DFT results

DFT-HSE06 gives the point defect Cd_Sn (5-fold site) in orthorhombic Ca2Pt4AuSn3 (space group C222) (substitution level 1/9) a density of states within about 0.4 eV of the Fermi level of 0.328 states/eV per atom. LAK gives cubic CuInSn (space group F-43m) a density of states within about 0.4 eV of the Fermi level of 0.343 states/eV per atom. DFT-HSE06 predicts that the point defect Y_Ta (site 2 of 2) in monoclinic TaSe3 (tantalum triselenide) (space group P21/m) (substitution level 1/8) has a density of states within about 0.4 eV of the Fermi level of 0.092 states/eV per atom. r²SCAN+SOC predicts that the point defect Ga_Si in cubic trivanadium silicide (substitution level 1/8) has a density of states within about 0.4 eV of the Fermi level of 1.185 states/eV per atom. rev-vdW-DF2 predicts that the point defect Nb_Ta in hexagonal TaWS2Te2 (space group P-6m2) (Nb doping level: 25%) (remark: doubtful: the cells may differ in a second way, such as a distortion that only some of them made, so their differences needn't come from the stated change) has a density of states within about 0.4 eV of the Fermi level of 0.582 states/eV per atom. rev-vdW-DF2 gives the neutral point defect Al_i in trigonal HfPdNiAl (space group P-3m1) (32-atom host supercell) a density of states within about 0.4 eV of the Fermi level of 0.509 states/eV per atom. DFT-r2SCAN gives Pd substituting for Pt (site 3 of 3) in La4Pt3Cu (space group Pmm2) (1 in 12) a density of states within about 0.4 eV of the Fermi level of 0.776 states/eV per atom. DFT-PBEsol gives the point defect Mn_Co (site 1 of 2) in tetragonal Co3NiSi8 (space group P4/mmm) (substitution level 1/12) a density of states within about 0.4 eV of the Fermi level of 0.349 states/eV per atom. DFT-HSE06 gives the point defect Bi_Zr in hexagonal Zr3O (space group P6322) (substitution level 1/18) a density of states within about 0.4 eV of the Fermi level of 0.504 states/eV per atom. DFT-PBEsol predicts that the point defect W_Ti in tetragonal TiMo5Pt2 (space group P-4m2) (substitution level 1/4) has a density of states within about 0.4 eV of the Fermi level of 1.018 states/eV per atom. DFT-r2SCAN gives hexagonal Ag3Zn3In (space group P63/m) a density of states within about 0.4 eV of the Fermi level of 0.235 states/eV per atom. DFT-HSE06 gives the point defect Ti_Sc in rhombohedral SrMgSc2Au4 (space group R-3m) (substitution level 1/8) a density of states within about 0.4 eV of the Fermi level of 0.497 states/eV per atom.